Calculated properties

We ran rVV10 on a Ta_V^{×} center (site 2 of 2) in tantalum tungsten vanadium sulfide (TaWV2S8) (Pmm2, #25) (24-site supercell) and found that its mean density of states in a window of roughly ±0.4 eV centred on E_F is 0.459 states/eV per atom, its electron spin polarization in an energy window around E_F is -10.13 %, its total magnetization of the cell is 3.608 μB and its highest spin magnetic moment among all atomic sites is 1.036 μB.

When 2H-molybdenum diselenide is calculated with HSE06+D3(BJ), the calculated max. energy gap near E_F is 1.117 eV and the calculated occupied-unoccupied gap is 1.117 eV. Experiment gives it a band gap of 1.1 eV (2H, indirect, bulk).

When a V_Te^{×} center in ordered ZrSn0.5Si0.5Te (P-4m2, #115) (24-site supercell) is calculated with r²SCAN, the mean radial displacement of the defect's first coordination shell (positive outward) is -0.023 Å and the maximum host-atom displacement Δr_max is 0.085 Å.

We ran r²SCAN on a Sn_Al center in silver cadmium aluminum telluride (AgCdAlTe3) (Cm, #8) (on 1 of 6 sublattice sites) and found that its a is 14.92 Å, its lattice parameter b is 4.544 Å, its lattice parameter c is 6.445 Å, its ⟨d_NN⟩ (dopant site, 4-fold coordination) is 2.914 Å and its volumetric strain based on volume per atom is 1.825 %.

When MgAg2SiSe4 (I-42m) is calculated with r²SCAN, the a is 5.765 Å and the lattice parameter c is 12.10 Å.

When a Ta_Y center in y-yttrium pyrosilicate (on 1 of 8 sublattice sites) is calculated with r²SCAN (remark: doubtful: two programs disagree under PBEsol), the highest spin magnetic moment among all atomic sites is 1.061 μB.

We ran LDA on a (110) slab of B4CO4 (I-4, #82) (8.1 Å thick) (remark: doubtful: it includes the strain energy of another functional's geometry) and found that its surface energy σ is 1.56 J/m2.

When Pb substituting for As in Ba2Pt6GeAs (R-3m) (1 in 4) is calculated with r²SCAN+rVV10, the mean density of states in a window of roughly ±0.4 eV centred on E_F is 0.365 states/eV per atom.

We ran r²SCAN on MgPd8 intermetallic (I4/mmm, #139) and found that its calculated band-gap energy is 0.00 eV.

When La3FeAl3Si2 (P-62m) is calculated with LDA, the mean density of states in a window of roughly ±0.2 eV centred on E_F is 0.584 states/eV per atom.

When a V_S^{×} center (next to 2 Mn and 1 Ti) in a sheet of titanium manganese sulfide (TiMn2S6) (27-site supercell) is calculated with PBEsol (remark: doubtful: the moment doesn't fit the electron count, so bands are partly filled on this k-mesh), the mean density of states in a window of roughly ±0.4 eV centred on E_F is 0.435 states/eV per atom, the electron spin polarization in an energy window around E_F is -21.87 %, the total magnetization of the cell is 14.35 μB and the highest spin magnetic moment among all atomic sites is 2.618 μB.

When a (100) slab of Si2CSn (Fmm2, #42) (16.5 Å thick) is calculated with HSE06, the CBM depth below vacuum is 3.82 eV.